Computed values

reaction CH3OH* → CH3* + OH* on Ir(111) precovered with 1.9 (EtCp) per nm², 1.61 nm² of surface per periodic cell; harmonic transition-state theory on optB88-vdW//rev-vdW-DF2 (remark: the same calculation in rev-vdW-DF2 missed its lab check on clean surfaces' barriers); 200 °C forward rate constant, log10(k/s⁻¹) -7.6; 300 °C forward rate constant, log10(k/s⁻¹) -4.2; 400 °C forward rate constant, log10(k/s⁻¹) -1.7; log10 of the reverse reaction rate per site in s⁻¹ at unit coverages and 300 °C -5.7; log10 of the reactive sticking probability at 300 °C, assuming no blocking by the layer -14.1
third transition state in the aqueous cleavage of the Si-Si bond of SiHF-Si on an edge of a ten-atom cage cut from silicon and capped with H, as on a (100) face (a cluster model of silicon) by HF, 3 further explicit waters, etchant at 1 mol/L, associative path; at this point: H transfer; ωB97M-V/SMD//B3LYP-D4; Si(central)–Si(leaving) Wiberg index 0.04; IAO charge on the central Si atom 1.32 e; IAO charge on the leaving Si -0.21 e
gas-phase electron-impact dissociative ionization SnH(SiH3) + e⁻ → H⁺ + Sn(SiH3) + 2e⁻; CCSD(T)//ωB97X-D3(BJ) (remark: not checked against measurements); thermodynamic threshold (T = 0 K) 16.16 eV
wurtzite GaN (P63mc), vacancy of Ga next to a vacancy of N, charge -1, spin 1/2, about C1 symmetry, nucleus: Ga with 4 N at 1.92 to 1.96 Å, 1.92 Å from the atom with the most spin, the lower in isotropic coupling's size of 2 such; DD-PBE0 on HSE06 geometries; ⁶⁹Ga quadrupolar coupling constant C_Q 13.8 MHz; spin density integrated over the atom's Voronoi cell -0.005 electrons
amorphous oxide with a metal composition of In:Ga:Zn = 5:1:3, O atom (neighbours Zn at 1.93 Å (which has 3 O), In at 2.18 Å (5 O), In at 2.22 Å (5 O), In at 2.24 Å (5 O); 2.61 Å from the defect) at an O vacancy (charge +1; the missing O was bonded to 2 In and 2 Zn; nearest metals Zn at 2.0 Å, Zn at 2.0 Å, In at 2.5 Å, In at 2.7 Å and Zn at 2.8 Å); r2SCAN (remark: not checked against measurements; a learned potential made the glass; it may ionize in a larger cell; this form is never the stable one in HSE06); Fermi contact coupling A_iso of ¹⁷O -49.0 MHz; ¹⁷O hyperfine principal value (smallest in magnitude) -42.2 MHz; principal ¹⁷O HFCC (middle in magnitude) -42.4 MHz; ¹⁷O hyperfine tensor eigenvalue of greatest magnitude -62.3 MHz
atomic O adsorbed on bare CoSi2(111), ending in a Si-Co-Si trilayer, adsorbate density 0.91 nm^-2; rev-vdW-DF2 (remark: not checked against measurements; a bond of the surface opens); ΔE_ads (negative means binding) -5.92 eV; adsorption energy relative to ½ O2 -2.84 eV
(100) surface of Si0.5Ge0.5 in the 2×1 reconstruction with one H at each end of every dimer, etch step (*Si)2SiF2 + HF(g) + H2O(g) → (*Si)SiF3 + *SiH + H2O(g) (HF breaking the Si-Si back bond, with H2O as the proton's relay; once the site has reacted with 1 HF), scission of the 2.35 Å bond at the Si center initially coordinated by F (1.60 Å), F (1.61 Å), Si (2.34 Å) and Si (2.35 Å), 1.22 nm² cell; r²SCAN+rVV10 (remark: this method missed its lab check on barriers; one random arrangement of the alloy); activation energy E_a with respect to the adsorbed reactant state 1.22 eV; energy of the transition state with respect to the infinitely separated reactants 0.32 eV; reverse activation barrier with respect to the adsorbed final state 1.79 eV
perovskite SrTiO3 with 5 Ca for Sr in 8 formula units, one quasi-random cell, stress-free, space group Pm, pseudocubic axes a ≤ b ≤ c; r²SCAN+rVV10 (remark: not checked against measurements; the perovskite cell's tilts and polarity may come from its cation order); mean metal–anion–metal bridging angle between octahedra 159.3 degrees; maximum absolute deviation of the lattice angles α, β, γ from 90° 0.3 degrees
N at a Σ = 13 (31-40)[0001] symmetric tilt GB in hexagonal close-packed Ru, area per solute atom of 0.83 nm²; PBEsol (remark: only its sign in r2SCAN was checked against measurements); free-surface minus interface segregation energy per solute atom (Rice-Wang, negative = embrittling), with the most stable site on either fracture surface -1.21 eV
amorphous In-Ga-O with In:Ga = 2:1, O atom (bonded to 3 In and 1 Ga; 2.94 Å from the defect) at an O vacancy holding one H (charge -1; as H on metal; the missing O was bonded to 3 In and 1 Ga; nearest metals In at 1.7 Å, Ga at 2.2 Å, In at 2.2 Å, Ga at 2.5 Å and Ga at 3.5 Å); r2SCAN (remark: not checked against measurements; a learned potential made the glass; metals trap two of the electrons, and in HSE06 such forms are almost never as stable as charge +1; without the cell's charged background, about 0.2 eV higher per unit of positive charge; with the core hole its sign may differ); O 1s binding energy shift in the initial-state approximation, relative to the O mean in the pristine film 0.15 eV; defect-induced initial-state shift in the O 1s binding energy of the same atom -0.18 eV
gas-phase abstraction Ir(EtCp)(cod) + OH → Ir(cyclo[C(CHCH3)CHCHCHCH])(cod) + H2O, cod: 1,5-cyclooctadiene; transition-state theory with Eckart tunneling on PBE0-D3(BJ)//ωB97X-D3(BJ) (remark: not checked against measurements; overstated, as the saddle lies below the reactants); log₁₀ of the rate coefficient in cm³ molecule⁻¹ s⁻¹ at 100 °C in the high-pressure limit -9.7; log₁₀ of the rate coefficient in cm³ molecule⁻¹ s⁻¹ at 200 °C in the high-pressure limit -10.3; log₁₀ of the rate coefficient in cm³ molecule⁻¹ s⁻¹ at 300 °C in the high-pressure limit -10.8; log₁₀ of the rate coefficient in cm³ molecule⁻¹ s⁻¹ at 400 °C in the high-pressure limit -11.1
rutile cell of 8 TiO2 formula units with 2 Ti replaced with Al and 1 O atom removed, lowest arrangement found, (101) film at 0% biaxial strain, space group Cm, the ideal rutile cell's axes, single domain at 0 K and fixed strain; LDA (remark: the same calculation in r2SCAN+rVV10 missed its lab check; undoped rutile TiO2 comes out much too soft); average static permittivity ⟨ε_s⟩ 43.2; through-thickness static relative permittivity 58.6; ε_a(0) 31.3; zero-frequency dielectric constant for E ∥ b 31.3; static dielectric constant along c 67.0
clean (110)-oriented NiAl surface, surface Ni atom (bonded to 6 Al and 3 Ni, and to S of the adsorbate; 0.1 Å below the adsorbate-free surface's top heavy atom; one of 2 alike) beside adsorbed atomic S, 1.08 nm⁻² coverage; RPBE ΔSCF on r²SCAN+rVV10 geometries (remark: its lab check passed, but had no case like this); Ni 2p3/2 XPS peak position on a Fermi-referenced binding-energy scale calibrated with one measured line 852.57 eV; Ni 2p3/2 binding energy shift relative to the substrate peak -0.31 eV
a-SiO2 slab with 4.1 surface OH per nm², reaction [C2H5O]* + MoO2Cl2 → Cl* + [C2H5O]MoO2Cl at a full inhibitor layer of ethanol (bound by EtOH + OH* → C2H5O* + H2O; 3.4 per nm²), less one molecule per cell,, lateral cell area 1.45 nm², under 10 Pa of gas; transition-state theory on rev-vdW-DF2//r²SCAN+rVV10 (remark: not checked against measurements; one patch of a glass that a learned potential made; the slab has a lower form; with estimated vibrations); log10 of the net rate per site in s⁻¹ at 250 °C, ignoring competing reactions -6.9; log10 of the net rate per site in s⁻¹ at 400 °C, ignoring competing reactions -5.5; log10 of the net rate per site in s⁻¹ at 550 °C, ignoring competing reactions -4.5
MoOCl3 adsorbed on Mo(110) precovered with 5.3 O per nm², 1.12 nm² cell; optB88-vdW//rev-vdW-DF2 (remark: the same calculation in rev-vdW-DF2 missed its lab check on clean surfaces; it may split as it lands); binding energy to the surface (negative if bound) -4.21 eV
HfO2 (Pca21), interstitial Ar; G0W0 from r²SCAN + r²SCAN relaxation energies (remark: the carriers may be the host's own; a lower state may be missing; the host's gap may be too narrow; the carriers probably lie mostly on the host's atoms; the guest may have taken a host atom's site; not converged with the cell's size; not checked against measurements); (+2/0) level relative to the valence band maximum 1.70 eV
amorphous InGaZnO4 with 6.9 OH per nm², surface Ga atom (bonded to 4 O, and to N of the adsorbate; 2.3 Å below the adsorbate-free surface's top heavy atom) beside intact adsorbed aniline, coverage 0.86 per nm²; r²SCAN ΔSCF on r²SCAN+rVV10 geometries (remark: its lab check passed, but had no case like this; one small patch, and a learned potential made the glass; the surface is metastable, as it has a lower form; its calibration, in a metal, may not carry over); Ga 2p3/2 core-level binding energy (CLBE, from the surface's pre-adsorption vacuum level, aligned to one measured peak) 1122.18 eV
Al (Fm-3m, #225), cleavage fracture on a (111) plane decorated with Hf_Al substitutional defects, Γ_Hf = 3.63 nm⁻² (1 per 4 primitive 2D cells), cell charge q = 0, cleaved between atomic planes spaced by 2.30 Å; r2SCAN (remark: this method missed its lab check); change in relaxed cleavage energy per hafnium atom (energy of segregation from the crystal to the cleaved surface, negative means embrittlement) 0.28 eV; relative change in relaxed work of separation with respect to the pure crystal 8.6 %
silver subfluoride (Ag2F) (P-3m1, #164), geometry optimized at the r²SCAN level; LAK; ρ₀λ product along a (constant mean free path approximation) 16.9 ×10⁻¹⁶ Ω m²; product of bulk resistivity and electron mean free path for current along c, with constant mean free path 120 ×10⁻¹⁶ Ω m²; ρ_0λ from the directionally averaged conductivity in the constant-mean-free-path approximation 23.7 ×10⁻¹⁶ Ω m²
clean TiN (100) facet, tricarbonyl(2,3-dimethylbutadiene)ruthenium adsorbed on a full inhibitor layer of aniline (bound by aniline → C6H6N* + ½ H2; 4.5 per nm²), cell footprint 1.78 nm²; rev-vdW-DF2//r²SCAN+rVV10 (remark: not checked against measurements; its electronic state is in doubt); adsorption energy for molecular (undissociated) adsorption, negative if favourable -0.37 eV
phosphosilicate glass with one P to eight Si (modelled as Si32P4O74), one Xe atom, at one cell's bottleneck, in a ring of 9 Si, 1 P and 10 O atoms, centred 2.3 Å from the nearest atom of the undisturbed glass, closest contact Xe to O 2.79 Å, at the transition state; r²SCAN+rVV10 (remark: the glass is a bond-switching model); maximum guest harmonic frequency in the frozen-host approximation 160 cm-1; rigid-host harmonic frequency ω of guest mode 2 (in descending order of frequency) 90 cm-1
the reaction CoH(PF2)(PF3)* → CoH(PF2)* + PF3* on Al/Co-terminated CoAl(110); rev-vdW-DF2 (remark: this method missed its lab check; an earlier saddle may be higher); activation energy from the adsorbed reactant 0.71 eV
gas-phase reaction AlHI2 → AlI2 + H; ωB97M(2)//PBE0-D3(BJ) (remark: not checked against measurements); enthalpy of bond dissociation at 298 K 336.0 kJ/mol
gaseous AlMe2(SiCl3), name: dimethyl(trichlorosilyl)aluminium; PBE0-D3(BJ)//ωB97X-D3(BJ) (remark: not checked against measurements); vertical IP 9.23 eV; adiabatic IE with rearrangement upon ionization 8.31 eV; vertical EA 0.55 eV; adiabatic EA 1.18 eV; anion VDE 2.00 eV
hydroxylated monoclinic ZrO2(-111), with 4.5 bridging OH per nm², reaction O-[C3H9Si]* + MoO2Cl2 → O-MoO2Cl* + [C3H9Si]Cl at a full inhibitor layer of (dimethylamino)trimethylsilane (bound by SiMe3(NMe2) + H* → SiC3H9* + C2H7N; 3.0 per nm²), less one molecule per cell,, 1.33 nm² cell; r²SCAN+rVV10; Si–Cl distance between the reacting atoms in the transition state 2.29 angstrom; Mo–O distance between the reacting atoms in the transition state 1.86 angstrom; Si–O distance between the reacting atoms in the transition state 2.27 angstrom; Mo–Cl distance between the reacting atoms in the transition state 2.92 angstrom
gas-phase ion-pair formation e⁻ + mmp → CH3OCH2C(O)CH3⁺ + CH3⁻ + e⁻, parent molecule: 1-methoxy-2-methyl-2-propoxyl radical; B2GP-PLYP-D3(BJ)//ωB97X-D3(BJ) (remark: not checked against measurements); thermodynamic threshold (T = 0 K) 9.04 eV
hydroxylated α-Al2O3(0001), with 15.3 bridging OH per nm², band of the O-H stretch of hydrogen-bonded OH bonded to two Al (one mode per cell) at the reacting site after the step O-H* + O-HfCl3* → (O)2HfCl2* + HCl (earlier: HfCl4 binds at O-H and loses Cl as HCl), 1.4 nm² cell; PBEsol (remark: such values missed their lab check in r2SCAN+rVV10; the product may have lower forms); ω_harm 3499 cm-1
bixbyite In2O3 (Ia-3), F on O's site next to N on O's site, charge 0, atom: N with 4 In at 2.12 to 2.17 Å, part of the defect; r2SCAN; N Bader charge q (ground state) -1.48 e
NbOF2(OH)2(H2O)⁻ (aq), six-coordinate, distorted octahedral, singlet spin state; B3LYP-D4/C-PCM with no outer waters; bond length r(O-H) at the H bearing the most positive charge 0.970 angstrom; ZPE correction 144.6 kJ/mol; CN(Nb) 6
amorphous Si3N4 with 4.3 NH2 and 4.3 NH per 100 Å² of surface, (ethylcyclopentadienyl)(pyrrolyl)ruthenium adsorbed on a full inhibitor layer of acetic acid (bound by AcOH + NH2* → C2H3O2* + NH3; 4.3 per nm²), less one molecule per cell,, cell footprint 1.16 nm²; optB88-vdW//r²SCAN+rVV10 (remark: not checked against measurements; one patch of a glass that a learned potential made; the slab has a lower form); adsorption energy for molecular (undissociated) adsorption, negative if favourable -1.24 eV
gas-phase reaction AlH2(NHtBu) → AlH + tBuNH2; ωB97M-V//PBE0-D3(BJ) (remark: not checked against measurements); ΔH_rxn at 298 K 207.4 kJ/mol; Gibbs energy change on reaction at 298 K and 1 bar 165 kJ/mol; Gibbs energy change on reaction at 500 K and 1 bar 136 kJ/mol; Gibbs energy change on reaction at 700 K and 1 bar 107 kJ/mol
P6_3mc GaN with a substitutional Ge_Ga concentration of 9.2×10²⁰ cm⁻³ (2.08% of Ga sites), neutral dopants on a regular lattice, r2SCAN cell of the dopant-free crystal, SOC off; TASK on r²SCAN geometries (remark: not checked against measurements); ratio of free-electron concentration to dopant concentration 1